Rh2Cu3 (I4/mmm, #139) (8 GPa) was studied in HISS (remark: doubtful: it relaxed to a cell whose proportions differ from the given one's by over 8%), where its density of electronic states g(E) within roughly 0.2 eV on either side of the Fermi level equals 0.367 states/eV per atom, its spin polarization P close to the Fermi level equals -32.39 % and its largest local magnetic moment (spin contribution) equals 1.297 μB.

HfVAl (P4/nmm, #129) was studied in r2SCAN, where its density of electronic states g(E) within roughly 0.2 eV on either side of the Fermi level equals 0.812 states/eV per atom, its ħω_p (directional average) equals 4.436 eV, its ω_p (basal plane) equals 4.760 eV, its ω_p ∥ c equals 3.704 eV, its direction-averaged ρλ equals 10.29 10⁻¹⁶ Ω m² and its (ρλ)_ab equals 8.793 10⁻¹⁶ Ω m².

ZrTa3C4 (Cmmm, #65) was studied in HSE06, where its density of electronic states g(E) within roughly 0.2 eV on either side of the Fermi level equals 0.244 states/eV per atom.

IrRuGe4 (P4/mmm, #123) was studied in HSE06, where its density of electronic states g(E) within roughly 0.2 eV on either side of the Fermi level equals 0.502 states/eV per atom.